HSE06+D3(BJ) predicts that trigonal Pt₂SSe₅Ta in P3m1 has an elastic tensor component C33 of 47.81 GPa, an elastic tensor component C44 of 36.08 GPa and a Poisson's ratio (Hill) of 0.228. PBEsol gives B3As2Sb in P3m1 an elastic tensor component C33 of 303.9 GPa, an elastic tensor component C44 of 97.66 GPa, a Poisson's ratio (Hill) of 0.166, a Vickers hardness H_V from an empirical formula of 16.25 GPa, a longitudinal sound velocity v_l (polycrystalline) of 6.939 km s⁻¹ and a transverse wave speed c_T in a polycrystalline solid of 4.389 km s⁻¹. PBEsol predicts that tetragonal LaMgSi in I4₁md has an elastic tensor component C33 of 119.7 GPa, an elastic tensor component C44 of 37.60 GPa, a Poisson's ratio (Hill) of 0.247, a longitudinal sound velocity v_l (polycrystalline) of 5.090 km s⁻¹, a transverse wave speed c_T in a polycrystalline solid of 2.950 km s⁻¹ and a θ_D^el of 334.8 K. rVV10 gives TiPt2Se3Te3 in P3m1 an elastic tensor component C33 of 44.89 GPa, an elastic tensor component C44 of 21.73 GPa and a Poisson's ratio (Hill) of 0.267. PBEsol predicts that tetragonal Ni₃WZn₂ in P4/mmm has an elastic tensor component C33 of 239.4 GPa, an elastic tensor component C44 of 137.2 GPa, a direction-averaged Drude plasma frequency of 5.274 eV, a ħω_p,ab of 5.465 eV, a Drude plasma energy ħω_p along the c axis of 4.870 eV and a ⟨ρλ⟩ (orientational average) of 10.12 10⁻¹⁶ Ω m². PBEsol predicts that Sc2Rh4ZnGa in P4/mmm has an elastic tensor component C33 of 271.5 GPa, an elastic tensor component C44 of 85.84 GPa, a Poisson's ratio (Hill) of 0.308, a longitudinal sound velocity v_l (polycrystalline) of 5.583 km s⁻¹, a transverse wave speed c_T in a polycrystalline solid of 2.939 km s⁻¹ and a θ_D^el of 400.9 K. PBEsol predicts that rhombohedral cesium trifluoride in R3̄m has an elastic tensor component C33 of 63.50 GPa, an elastic tensor component C44 of 4.55 GPa, a Poisson's ratio (Hill) of 0.323, a longitudinal sound velocity v_l (polycrystalline) of 2.798 km s⁻¹, a transverse wave speed c_T in a polycrystalline solid of 1.430 km s⁻¹ and a θ_D^el of 179.4 K. PBEsol predicts that rhombohedral Ir₃O₈Ru in R3̄ has an elastic tensor component C33 of 559.3 GPa, an elastic tensor component C44 of 147.4 GPa, a Poisson's ratio (Hill) of 0.292, a longitudinal sound velocity v_l (polycrystalline) of 6.738 km s⁻¹, a transverse wave speed c_T in a polycrystalline solid of 3.652 km s⁻¹ and a θ_D^el of 572.6 K. HISS gives tetragonal CaNi₂Zr₂ in I4/mmm an elastic tensor component C33 of 93.32 GPa, an elastic tensor component C44 of 35.48 GPa, a Poisson's ratio (Hill) of 0.312, a longitudinal sound velocity v_l (polycrystalline) of 5.034 km s⁻¹, a transverse wave speed c_T in a polycrystalline solid of 2.629 km s⁻¹ and a θ_D^el of 321.9 K. PBEsol predicts that trigonal Hf₂N₄Ti₃ in P3̄m1 has an elastic tensor component C33 of 431.8 GPa, an elastic tensor component C44 of 100.2 GPa, a Poisson's ratio (Hill) of 0.274, a longitudinal sound velocity v_l (polycrystalline) of 6.714 km s⁻¹, a transverse wave speed c_T in a polycrystalline solid of 3.748 km s⁻¹ and a θ_D^el of 554.5 K. HSE12s gives rhombohedral AsCa₂Rh₃ in R3̄m an elastic tensor component C33 of 227.1 GPa, an elastic tensor component C44 of 37.23 GPa, a Poisson's ratio (Hill) of 0.318, a longitudinal sound velocity v_l (polycrystalline) of 5.174 km s⁻¹, a transverse wave speed c_T in a polycrystalline solid of 2.673 km s⁻¹ and a θ_D^el of 344.4 K. PBEsol gives Rh3Zn2In in P4/mmm an elastic tensor component C33 of 275.2 GPa, an elastic tensor component C44 of 107.7 GPa, a direction-averaged Drude plasma frequency of 5.736 eV, a ħω_p,ab of 5.983 eV, a Drude plasma energy ħω_p along the c axis of 5.207 eV and a ⟨ρλ⟩ (orientational average) of 10.79 10⁻¹⁶ Ω m². PBEsol gives tetragonal GePTa in P4/nmm an elastic tensor component C33 of 415.2 GPa, an elastic tensor component C44 of 87.64 GPa, a Poisson's ratio (Hill) of 0.241, a longitudinal sound velocity v_l (polycrystalline) of 5.638 km s⁻¹, a transverse wave speed c_T in a polycrystalline solid of 3.292 km s⁻¹ and a θ_D^el of 435.0 K. PBEsol predicts that tetragonal InMg₂NaSe₄ in I4̄2m has an elastic tensor component C33 of 39.85 GPa, an elastic tensor component C44 of 17.23 GPa, a Poisson's ratio (Hill) of 0.375, a longitudinal sound velocity v_l (polycrystalline) of 3.774 km s⁻¹, a transverse wave speed c_T in a polycrystalline solid of 1.687 km s⁻¹ and a θ_D^el of 186.5 K. PBEsol predicts that hexagonal Al₃RuSn₂Zr₃ in P6̄2m has an elastic tensor component C33 of 200.1 GPa, an elastic tensor component C44 of 84.37 GPa, a Poisson's ratio (Hill) of 0.300, a longitudinal sound velocity v_l (polycrystalline) of 5.254 km s⁻¹, a transverse wave speed c_T in a polycrystalline solid of 2.809 km s⁻¹ and a θ_D^el of 349.7 K. PBEsol predicts that tetragonal Nb₄RuV in P4/mmm has an elastic tensor component C33 of 319.3 GPa, an elastic tensor component C44 of 41.88 GPa, a direction-averaged Drude plasma frequency of 6.154 eV, a ħω_p,ab of 6.660 eV, a Drude plasma energy ħω_p along the c axis of 4.990 eV and a ⟨ρλ⟩ (orientational average) of 7.491 10⁻¹⁶ Ω m².